First-principles data

Crystal & Space group & Method & Volume [Å³ per atom] \\
\hline
hexagonal NaRaSb & P-62m & r2SCAN+rVV10 & 37.1 \\
BaSr2FeO5 & Immm & r2SCAN+U & 14.9 \\
rhombohedral LaCe3Ac4N8 & R-3m & r²SCAN & 18.8 \\
monoclinic La2IBr5 & Pm & r2SCAN+rVV10 & 32.3 \\
rhombohedral KSmIn2I6 & R3 & r2SCAN+rVV10 & 45.1 \\
orthorhombic AgAu6Ga & Amm2 & r²SCAN & 17.3 \\
cubic Cu7Ga & Fm-3m & r²SCAN & 11.8 \\
trigonal Nb3OBr7 & P3m1 & r2SCAN+rVV10 & 24.3 \\
CaAg6Zn6 & Immm & r²SCAN & 16.7 \\
monoclinic C24H12Cl4FeO10S8 & C2/m & r2SCAN+rVV10 & 13.4 \\
hexagonal Sr5Rh19P12 & P-62m & r²SCAN & 15.5 \\
monoclinic Na2(H6TeO6)(SO4) & Cc & r²SCAN & 10.6 \\